Computed values

| crystal | space group | method | result | experimental value |
|---|---|---|---|---|
| Zn<sub>2</sub>NF | I-42d, #122 | r²SCAN | absolute value of the nuclear quadrupole coupling constant of nitrogen 0.195 MHz; frequency of the uppermost N NQR line 0.146 MHz; fluorine electric field gradient (V<sub>zz</sub>) 0.27 ×10²¹ V/m²; F quadrupolar asymmetry parameter η<sub>Q</sub> 0.00 | - |
| ordered Nb<sub>3</sub>In<sub>0.75</sub>Al<sub>0.25</sub> | Pmmm, #47 | r²SCAN | intensity reflection coefficient at 450 nm 57 %; intensity reflection coefficient at 550 nm 57 %; intensity reflection coefficient at 633 nm 60 %; intensity reflection coefficient at 650 nm 60 % | - |
| Ir<sub>2</sub>RhCr | Ama2, #40 | r²SCAN | D(E<sub>F</sub>) with spin-orbit interaction 0.87 per eV per atom; cohesive energy with SOC 5.57 eV per atom | - |
| PtCoTiMg | F-43m, #216 | r²SCAN | mean Bader charge on magnesium atoms 1.60 e; mean Bader charge on titanium atoms 1.48 e; mean Bader charge on cobalt atoms -0.69 e; mean Bader charge on platinum atoms -2.38 e | - |
| InTi<sub>2</sub>C | R-3m, #166 | r²SCAN | calculated electronic band gap 0.00 eV | InTi2C (P63/mmc): band gap 0 eV (a metal, no gap) |
| BiSr<sub>3</sub>Se<sub>4</sub> | I4/mmm, #139 | r2SCAN+rVV10 | intensity reflection coefficient at 450 nm 16 %; intensity reflection coefficient at 550 nm 9 %; intensity reflection coefficient at 633 nm 60 %; intensity reflection coefficient at 650 nm 62 % | - |
| ZnRh<sub>2</sub>Ti<sub>2</sub> | Immm, #71 | r²SCAN | titanium electric field gradient (V<sub>zz</sub>) -0.82 ×10²¹ V/m²; Ti quadrupolar asymmetry parameter η<sub>Q</sub> 0.19; absolute value of the nuclear quadrupole coupling constant of titanium 4.87 MHz; frequency of the uppermost Ti NQR line 1.04 MHz; rhodium electric field gradient (V<sub>zz</sub>) 15.1 ×10²¹ V/m²; Rh quadrupolar asymmetry parameter η<sub>Q</sub> 0.21 | - |
| C<sub>10</sub>H<sub>10</sub>Cl<sub>2</sub>N<sub>2</sub>O | P-1, #2 | r2SCAN+rVV10 | mean Bader atomic volume of carbon 9.4 Å³; mean Bader atomic volume of hydrogen 6.2 Å³; mean Bader atomic volume of oxygen 17.4 Å³; mean Bader atomic volume of nitrogen 14.0 Å³; mean Bader atomic volume of chlorine 30.8 Å³ | - |
| Al<sub>2</sub>Pd<sub>3</sub>Mg<sub>2</sub> | R-3m, #166 | r²SCAN | partial DOS of Pd 4d states at E<sub>F</sub> per eV and Pd atom 0.12; partial DOS of Al 3p states at E<sub>F</sub> per eV and Al atom 0.42 | - |
| Ni<sub>2</sub>Co<sub>4</sub>Y<sub>3</sub> | P-6m2, #187 | r²SCAN | mean Bader atomic volume of yttrium 15.3 Å³; mean Bader atomic volume of cobalt 18.7 Å³; mean Bader atomic volume of nickel 18.4 Å³ | - |
| AlGa<sub>2</sub>Ti | I-4m2, #119 | r²SCAN | L* 77; CIELAB a* (+ red, − green) -3; CIELAB b* 0.00; C* 3 | - |
| Al<sub>5</sub>AgLa<sub>6</sub> | Cmmm, #65 | r²SCAN | width of the hyperbolic region 0.00 eV; absorptive part ε<sub>2</sub> of the interband dielectric function averaged from 800 to 2500 nm 35 | - |
| FeSr<sub>2</sub>SbO<sub>6</sub> | C2/m, #12 | r2SCAN+U | band gap pressure coefficient 8.5 meV/GPa; calculated derivative of the band gap with respect to ln V -1.41 eV; calculated volume deformation potential of the minimum direct band gap 0.05 eV; log-log slope of magnetic moment versus volume 0.01; modulus of hydrostatic compression 166 GPa | - |
| FePt9In2 | P4/mmm | r²SCAN | μ_0M_s 0.32 T; spin polarization at the Fermi level 6 % | - |
| IrCoHf<sub>2</sub> | P4/mmm, #123 | r²SCAN | distance between the nearest hafnium and cobalt atoms 2.76 Å; distance between the nearest hafnium and iridium atoms 2.82 Å | - |
| CrRbBr<sub>3</sub> | P-1, #2 | r2SCAN+U+rVV10 | effective hole mass along a direction 7 degrees from the crystallographic b axis 3.6 m0; m* of holes at 6° from the normal to (001) 5.7 m0; hole effective mass m<sub>h</sub>* at 4° from [100] 26 m0 | - |
| Co<sub>3</sub>Mn<sub>2</sub>Nb | Cmmm, #65 | r²SCAN | mean Bader atomic volume of niobium 13.1 Å³; mean Bader atomic volume of manganese 11.4 Å³; mean Bader atomic volume of cobalt 13.6 Å³ | - |
| Ir3PtGe4 | Pm | r²SCAN | bare Drude plasma energy 4.02 eV; minimum principal-axis bare plasma energy ħω_p,min 2.39 eV; first (lowest) plasmon energy 20.95 eV; solar absorptivity of the opaque material 53 %; visible light transmission (VLT) through a 10 nm film 26 %; width of the hyperbolic region 0.06 eV | - |
| C<sub>16</sub>H<sub>15</sub>NO | P1, #1 | r2SCAN+rVV10 | ΔE(VB1–VB2) 0.05 eV | - |
| LaIrCuGe2 | I-4m2 | r²SCAN | free-carrier plasma frequency 4.29 eV; rms band velocity at the Fermi level 4.82 ×10⁵ m/s; ρ<sub>0λ</sub> product 15.1 ×10⁻¹⁶ Ω m²; minimum plasma energy ħω_p 3.61 eV; maximum plasma frequency 5.40 eV; product of bulk resistivity and mean free path (ρ<sub>0λ</sub>) along the optimal axis 10.7 ×10⁻¹⁶ Ω m² | - |
| RuGe<sub>2</sub> | C2/m, #12 | r²SCAN | imaginary part of the interband dielectric function at 3 eV 21; imaginary part of the interband dielectric function at 5 eV 20 | - |
| Al<sub>2</sub>GaAg<sub>9</sub> | P4/mmm, #123 | r²SCAN | volume-normalised absorption cross-section of a small spherical particle in water over 400–700 nm 26 μm²/μm³; volume-normalised absorption cross-section of a small spherical particle in water over 700–1350 nm 2.0 μm²/μm³ | - |
| Zn<sub>3</sub>Ni<sub>2</sub>Y<sub>4</sub> | P2/m, #10 | r²SCAN | volume-normalised absorption cross-section of a small spherical particle in water over 400–700 nm 21 μm²/μm³; volume-normalised absorption cross-section of a small spherical particle in water over 700–1350 nm 6.2 μm²/μm³ | - |
| VSi<sub>2</sub>O<sub>6</sub> | Pbca, #61 | r2SCAN+U shifted to the HSE06 gap | lowest photon energy with direct absorption coefficient α<sub>dir</sub> ≥ 1 μm⁻¹ 2.79 eV; calculated absorption onset relative to the band gap 0.01 eV; lowest photon energy with direct absorption coefficient α<sub>dir</sub> ≥ 10 μm⁻¹ 4.49 eV; α<sub>dir</sub>(589 nm) 0.00 per μm; ideal PCE at 0.5 μm absorber thickness (direct transitions only) 6.1 % | - |